First-principles data

- monoclinic NaZn(SO₄)F [C2/c]: r2SCAN+rVV10 average volume per atom 11 Å^3/atom
- rhombohedral Al₂CO [R3̄m]: DFT-r2SCAN average volume per atom 10 Å^3/atom